We ran MGGAC on monoclinic PtPd2Au (11-20) [C2/m] (film thickness 8.3 Å) and found that its vacuum work function is 4.95 eV.
We ran PBEsol on the (100) surface of ZrHgS2 [C2/c] (9.3 Å film) and found that its vacuum work function is 5.02 eV.
We ran HSE06 on the (010) surface of RuB [Immm] (7.4 Å film) and found that its vacuum work function is 5.50 eV.
We ran HSE06 on a (10-10) film of BaSr (about 11 Å thick) and found that its vacuum work function is 2.42 eV.
We ran HSE06+D3(BJ) on a sheet of monoclinic Hf2TaSSe5 [Cm] (2 layers thick) (remark: doubtful) and found that its vacuum work function is 4.97 eV.
When tetragonal CoPt2Ni (110) [P4/mmm] (film thickness 5.7 Å) is calculated with MVS, the vacuum work function is 4.97 eV.
When tetragonal Rh3CoGa4 (110) [P4/mmm] (film thickness 6.3 Å) is calculated with r2SCAN, the vacuum work function is 4.79 eV.
When a (101) film of SrRuGa (about 8 Å thick, orientation given in the ordered crystal's axes, with tin in place of the outermost gallium) is calculated with HSE06 (remark: doubtful: this k-mesh is coarse for a metal), the vacuum work function is 3.95 eV.
When a (010) film of Hf2ZrIn3 (t_film ≈ 13 Å, surface ∥ parent {110}_tet, Sn replacing the outermost In) is calculated with rev-vdW-DF2, the vacuum work function is 3.93 eV.
When a (110) film of YbIr (ca. 12 Å thick, outermost iridium exchanged for palladium) is calculated with MS-B86bl, the vacuum work function is 2.89 eV.
We ran LDA on a (0001) film of Fe2Co2Ge (about 12 Å thick, orientation given in the ordered crystal's axes, with manganese in place of the outermost iron) and found that its vacuum work function is 4.17 eV.
When orthorhombic CaRuGa2 (100) [Pnma] (film thickness 3.7 Å) is calculated with PBEsol, the vacuum work function is 3.82 eV.